Mo substituting for Co at the Σ11 (113)[1-10] symmetric tilt grain boundary in fluorite CoSi2 (2.13 solute atoms per nm²) was studied in PBEsol + Landauer transport (remark: the same calculation in r2SCAN missed its lab check on pure metals' clean boundaries; may not be converged), where its additional specific resistance due to the solute equals -0.1 fΩ m², its area-specific resistance equals 1.78 fΩ m², its mean probability of electron backscattering at the interface equals 59.0 % and its Landauer conductance per unit cross-sectional area equals 0.3320 ×10¹⁵ S/m². the gas-phase reaction Si(CH2Ph)(OMe)3 → Si(OMe)3 + CH2Ph was studied in ωB97M(2)//PBE0-D3(BJ), where its BDE at 298 K equals 361.8 kJ mol⁻¹. Y on Si's site in GeSi3 (space group P-4m2) (an ordered alloy, on the 2g site with 2 Si + 2 Ge neighbours at a mean 2.38 Å) was studied in DFT-r2SCAN, where its number of unpaired spins in charge state +1 equals 0.0, its number of unpaired spins in charge state 0 equals 1, its number of unpaired spins in charge state -1 equals 0.0 and its Y local moment for q = 0 (PAW sphere) equals 0.06 μB. defect complex of an oxygen vacancy and an added hydrogen atom near the a-Al2O3/a-InGaZn4O7 heterointerface (0.1 Å deep in a-Al2O3, measured from interface 1) was studied in DFT-HSE06 (remark: one site in one model; a nearby site is lower; a lower state of another sort isn't counted; a lower structure may be missing; the passivant doesn't stay bonded at the defect; includes a wider rearrangement of the stack; not checked against measurements), where its hydrogen binding energy with respect to interstitial H 4.5 Å into amorphous Al2O3 (positive = bound), Fermi level at the valence-band maximum of amorphous InGaZn4O7 equals -0.94 eV and its H dissociation energy to interstitial H 4.5 Å into a-Al2O3, EF at mid-gap of a-InGaZn4O7 equals -0.94 eV. Within ωB97X-D3(BJ), gaseous Mo(iPrCp)2H2⁺ (doublet, cation of: dihydridobis(isopropylcyclopentadienyl)molybdenum) is found to have a net Hirshfeld charge on the Mo atom of 0.52 e, a Hirshfeld charge on each isopropylcyclopentadienyl ligand of 0.29 e, a lowest Hirshfeld charge on a terminal H atom bonded to the central Mo of -0.05 e, a max q_Hirshfeld(terminal H on central Mo) of -0.04 e, a net Hirshfeld spin population at the Mo site of 0.84 and a Hirshfeld spin population on each isopropylcyclopentadienyl ligand of 0.07. The reaction AsH3(g) → AsH2* + H* (dissociative adsorption) at the two atoms of one dimer (bare Ge and bare Ge) on clean Ge0.875Sn0.125(001)-(2×1) surface of a layer commensurate with the germanium lattice (−1.9% in-plane strain) (in-plane supercell area 2.56 nm²) was studied in r2SCAN+rVV10 (remark: one random arrangement of the alloy), where its d(As-Ge) of the new bond, product equals 2.44 angstrom and its d(H-Ge) of the new bond, product equals 1.54 angstrom. A Zn atom (bonded to 3 O; 3.94 Å from the defect) at an O vacancy (charge +2; the missing O was bonded to 1 In and 3 Zn; nearest metals Zn at 2.0 Å, Zn at 2.2 Å, In at 2.4 Å, Zn at 2.7 Å and Zn at 3.3 Å) in amorphous In-Zn-O with In:Zn = 1:2 was studied in HSE06 on r2SCAN geometries (remark: such values missed their lab check; a learned potential made the glass; includes a lasting rearrangement of the glass), where its nuclear quadrupole coupling constant C_Q of ⁶⁷Zn equals 49.3 MHz. Within ωB97M-V//ωB97X-D3(BJ), the gas-phase dissociative electron attachment e⁻ + WCl5(OEt) → WCl4(OEt)⁻ + Cl (remark: not checked against measurements; far from the other functionals) is found to have a thermochemical onset at 0 K of -0.89 eV. Within harmonic transition-state theory on r2SCAN+rVV10//rev-vdW-DF2, the reaction Al(CH3)3Cl* → Al(CH3)3* + Cl* on Al/Rh-terminated RhAl(110) (remark: the same calculation in rev-vdW-DF2 missed its lab check on barriers; a pose with a barely broken bond is lower) is found to have a log10 of the forward rate constant in s⁻¹ at 200 °C of 10.4, a log10 of the forward rate constant in s⁻¹ at 300 °C of 10.8 and a log10 of the forward rate constant in s⁻¹ at 400 °C of 11.0. cyclo[C(CH(CH3)2)CHCHC(CH2)CHCH]* + O* → cyclo[C(C(CH3)2)CHCHC(CH2)CHCH]* + OH* on Ru(0001) was studied in harmonic transition-state theory on RPBE//rev-vdW-DF2, where its common logarithm of the rate constant of the forward reaction in s⁻¹ per site, at 200 °C and unit coverages equals -3.1, its common logarithm of the rate constant of the forward reaction in s⁻¹ per site, at 300 °C and unit coverages equals -0.2, its common logarithm of the rate constant of the forward reaction in s⁻¹ per site, at 400 °C and unit coverages equals 1.8 and its 300 °C reverse rate constant per site at unit coverages, log10(k/s⁻¹) equals 6.7. An In atom (neighbours O at 1.97, 2.00, 2.03 and 2.22 Å; nearest metal In at 3.00 Å; 2.42 Å from the defect) at an O vacancy (charge +2; the missing O was bonded to 1 In and 2 Zn; nearest metals In at 2.4 Å, Zn at 2.4 Å, Zn at 2.7 Å, In at 3.6 Å and In at 3.7 Å) in amorphous In-Zn-O with In:Zn = 5:1 was studied in LAK on r2SCAN geometries (remark: such values missed their lab check, which had only other elements; a learned potential made the glass), where its ¹¹⁵In quadrupolar coupling constant C_Q equals 488 MHz and its EFG tensor asymmetry equals 0.72. Al(CH2CHCH2)I2 on Al/Ir-terminated IrAl(110) was studied in rev-vdW-DF2, where its change in zero-point energy upon adsorption equals 0.02 eV, its net Bader charge of the adsorbate equals 0.38 e, its adsorption-induced work function change at a coverage of one adsorbate per 1.02 nm² equals -0.80 eV and its ω_max of the adsorbate (harmonic) equals 3039 cm-1. an extra hydrogen atom in an interstitial position near the boundary between HfO2/SiO2 and the (001) face of Si0.75Ge0.25 strained to match silicon (in Si0.75Ge0.25, 0.4 Å from the lower Si0.75Ge0.25(001)/SiO2 interface (no. 4), bonded to 2 Si for q = +1 and 1 Si for q = -1) was studied in DFT-HSE06 (remark: one site in one model; a metastable level; this method missed its lab check), where its energy of the +1/0 transition level relative to the valence-band edge of Si0.75Ge0.25 equals 0.73 eV, its trap level (+1/0) below EC of Si0.75Ge0.25 equals 0.19 eV, its (+1/0) charge transition level above the a-HfO2 VBM equals 4.23 eV, its energy from the +1/0 transition level up to the amorphous HfO2 CBM equals 1.33 eV, its (+1/0) charge transition level above the a-SiO2 VBM equals 4.80 eV and its energy from the +1/0 transition level up to the amorphous SiO2 CBM equals 2.67 eV. the reaction NH2NH* → NH2* + NH* on Ir(211) was studied in harmonic transition-state theory on rev-vdW-DF2 (remark: this method missed its lab check on barriers), where its log10 of the forward rate constant in s⁻¹ at 200 °C equals 8.4, its log10 of the forward rate constant in s⁻¹ at 300 °C equals 9.5, its log10 of the forward rate constant in s⁻¹ at 400 °C equals 10.3 and its 300 °C reverse rate constant per site at unit coverages, log10(k/s⁻¹) equals -7.9. Within r2SCAN + transition-state theory with a kT/h prefactor, a normal Si-Si linkage near the interface of Si-lattice-matched strained Si0.5Ge0.5(001) with SiO2 (1.6 Å into the Si0.5Ge0.5 from interface 1, total charge 0, reaction: Si-Si + H2 → Si-H + H-Si) (remark: one path at one site in one model; the reactants have a lower arrangement; not checked against measurements) is found to have a log10(k_forward [s⁻¹]), ZPE included, at 125 °C of -5.9 and a log10(k_forward [s⁻¹]), ZPE included, at 400 °C of 2.0. Within HSE06 on r2SCAN geometries, an O atom (bonded to 1 In and 2 Ga at 1.89 to 2.18 Å) in amorphous InGaZnO_x (In/Ga/Zn molar ratio 1/4/1) (defect-free, melt-quenched sample 1) (remark: such values missed their lab check; a learned potential made the glass) is found to have a ¹⁷O C_Q of 3.94 MHz. Within scalar-relativistic r2SCAN, the He–Cs pair (neutral atoms, isolated) (lowest-lying electronic state obtained) is found to have an ε_HOMO(R = 1.4 Å) of -2.37 eV, an ε_HOMO(R = 1.5 Å) of -2.31 eV, an ε_HOMO(R = 1.6 Å) of -2.27 eV, an ε_HOMO(R = 1.8 Å) of -2.21 eV, an ε_HOMO(R = 2 Å) of -2.19 eV and an ε_HOMO(R = 2.2 Å) of -2.18 eV. Within scalar-relativistic MP2, the Cr–Mn pair (neutral atoms, isolated) (zero of energy at infinitely separated atoms, lowest electronic state obtained) (remark: not checked against measurements; less sure, as one determinant describes the pair poorly; far from CCSD(T), as second order isn't enough) is found to have an interatomic potential energy U(r) at r = 1.3 Å of -8.122 eV and an interatomic potential energy U(r) at r = 1.4 Å of 2.242 eV. the gas-phase reaction NHI2 → NHI + I was studied in a collision-limit estimate on ωB97M(2)//PBE0-D3(BJ) (remark: not checked against measurements), where its upper-bound log10 k(p→∞) at 200 °C, with k in s⁻¹ equals 1.0, its upper-bound log10 k(p→∞) at 300 °C, with k in s⁻¹ equals 3.7 and its upper-bound log10 k(p→∞) at 400 °C, with k in s⁻¹ equals 5.6. perovskite-type SrTiO3 ((001)-oriented film under -1% biaxial strain, space group I4cm, pseudocubic axes with a ≤ b, single domain, 0 K, constant strain) was studied in r2SCAN+rVV10 with PBEsol's Born charges and ε∞ (remark: this method missed its lab check; functionals disagree over twofold along one direction; functionals disagree on how polar it is; the cell is polar, so this may be a frozen ferroelectric's response; omits the quantum motion that keeps real SrTiO3 non-polar), where its directionally averaged static relative permittivity εr equals 193, its static k value in the film thickness direction equals 110, its static relative permittivity along the a axis equals 234, its b-axis static dielectric constant equals 234 and its static permittivity parallel to the c axis equals 110. Within r2SCAN+rVV10, a freestanding ZrO2 membrane with (001) faces and 6 cation layers, derived from the monoclinic P21/c polymorph (27 Å² surface cell, 1 × (one O swapped for 2 F) on each of the top and bottom faces) (remark: not checked against measurements) is found to have a mean interplanar spacing of cation planes 1 and 2 over both film surfaces, indexed from each surface inwards of 2.608 angstrom, a mean interplanar spacing of cation planes 2 and 3 over both film surfaces, indexed from each surface inwards of 2.623 angstrom and a mean interplanar spacing of cation planes 3 and 4 over both film surfaces, indexed from each surface inwards of 2.620 angstrom. thermal ALD of Al3Sc on Al/Sc-terminated Al3Sc(111) from Sc(MeCp)3, then AlI3, then H2 (doses: 10 Pa for 2 s then 100 Pa for 10 s then 100 Pa for 10 s, with 5 s purges) was studied in a mean-field microkinetic model on rev-vdW-DF2 (worse than guessing on published processes) (remark: this model missed its lab check; growth from the precursor alone may be false; the precursor already loosens a ligand as it lands; the model has no sink for the precursor's carbon, so any that stays limits growth; etching, with solid C favoured; that may be false, as this functional puts deposition too far uphill; the amount may depend on the film's assumed reach), where its net growth per cycle (GPC) of Al at 400 °C equals -11 atoms/nm² and its net growth per cycle (GPC) of Sc at 400 °C equals -3.8 atoms/nm². substitutional P on a threefold-coordinated Si site with three Si neighbors near the HfO2/Si(001) interface (interface 1 (HfO2 on the upper Si(001) face), 0.6 Å into the Si) was studied in DFT-r2SCAN (remark: one site in one model; shallow levels aren't counted), where its stable charge q for EV ≤ EF ≤ EC of Si equals 0.00 e. the gas-phase abstraction TaF5 + CH3 → TaF4 + CH3F was studied in CCSD(T)//ωB97X-D3(BJ) (remark: the same calculation in ωB97M-V missed its lab check on transition metals' reaction enthalpies; strong spin-orbit coupling is left out), where its enthalpy of reaction at 298 K equals 124.9 kJ mol⁻¹. An O atom (bonded to 3 In and 1 Zn; to 3 In without the defect; 3.69 Å from the defect) at an O vacancy holding one H (charge -1; as H on metal; the missing O was bonded to 1 In, 1 Ga and 2 Zn; nearest metals Zn at 1.6 Å, Zn at 1.9 Å, Ga at 2.2 Å, In at 2.6 Å and Ga at 3.0 Å) in melt-quenched amorphous InGaZnO4 (quench rate 3 K/ps) was studied in DFT-r2SCAN (remark: not checked against measurements; a learned potential made the glass; metals trap two of the electrons, and in HSE06 such forms are almost never as stable as charge +1; without the cell's charged background, about 0.2 eV higher per unit of positive charge; with the core hole its sign may differ), where its initial-state O 1s binding energy relative to the average for oxygen in the defect-free film equals -0.36 eV and its initial-state O 1s core-level shift (CLS) from the same atom's binding energy in the pristine structure equals 0.21 eV. Within r2SCAN-D4//ωB97X-D3(BJ), the gas-phase ion-pair formation e⁻ + OsCp → Os⁺ + Cp⁻ + e⁻ (remark: not checked against measurements; a structure keeps a stray imaginary mode) is found to have a thermochemical onset at 0 K of 10.04 eV. Within DFT-r2SCAN, an ordered alloy with arsenic at a site fraction x = 1/8 on the nitrogen sublattice of AlN (space group P6_3mc) (wurtzite, charge-neutral Al8N7As supercell, space group P3m1) is found to have an average lattice parameter a referred to the host unit cell of 3.222 angstrom, a mean c lattice constant per host cell of 5.145 angstrom and a volume change per As atom relative to the pure host of 18.8 Å^3. Within r2SCAN+rVV10, the reaction O-Ta(NMe2)4* + H → O-Ta(NMe2)3(NMeCH2)* + H2 (hydrogen abstraction by a radical; following O-H* + Ta(NMe2)5 → O-Ta(NMe2)4* + HNMe2; the grafted Ta is bonded to one O of the surface) on hydroxylated (101) surface of α-cristobalite SiO2, 4.9 OH nm⁻², all single silanols (in-plane supercell area 1.63 nm²) (remark: not checked against measurements) is found to have an activation energy from the adsorbed state of 0.01 eV, an energy of the transition state above the separated reactants of -0.08 eV, a reverse barrier from the adsorbed products of 0.77 eV and an overall energy barrier including desorption (largest rise from any state to a later one) of 0.03 eV. An O atom (bonded to 2 In, 1 Ga and 1 Zn; to 2 In and 1 Zn without the defect; 3.06 Å from the defect) at an O vacancy holding two H (charge +2; as one H on metal and a hydroxyl; the missing O was bonded to 4 In; nearest metals In at 2.1 Å, In at 2.3 Å, In at 2.6 Å, In at 2.6 Å and In at 3.3 Å) in amorphous InGaZnO_x (In/Ga/Zn molar ratio 4/2/3) was studied in DFT-r2SCAN (remark: such values missed their lab check; a learned potential made the glass; the sign means little, as η is near 1), where its ¹⁷O C_Q equals -2.05 MHz and its EFG tensor asymmetry equals 0.99. Within DD-PBE0, hydrogen interstitial defect in amorphous In-Ga-Zn oxide of metal composition In:Ga:Zn = 2:1:2 (simulation cell of 161 atoms, sample ID 7) (remark: a learned potential made the glass; the activation energy is too high, to judge by measurements) is found to have a long-range migration barrier from the lowest-energy site, charge state +1 of 1.44 eV. B2 NiAl (space group Pm-3m) (r2SCAN structure) was studied in HSE06 + Boltzmann transport with a constant relaxation time (remark: the same calculation in r2SCAN missed its lab check on Hall coefficients for a constant mean free path), where its initial slope dρ_H/dB of the ordinary Hall resistivity at 295 K (negative if electron-like) equals 0.406 ×10⁻¹⁰ m³/C. One triplet O2 molecule in carbon-doped oxide (SiCOH) with two CH3 for every three Si (amorphous Si27C18O45H54 model) (guest in the most stable position of one cell, its centre 2.36 Å from the nearest atom of the empty glass, nearest guest–host pair O–H at 2.52 Å) was studied in r2SCAN on r2SCAN+rVV10 geometries (remark: not checked against measurements; the glass is a bond-switching model; the search can miss sites where the gas takes an electron or reacts), where its insertion energy (from the gas phase, negative when bound) equals -0.02 eV.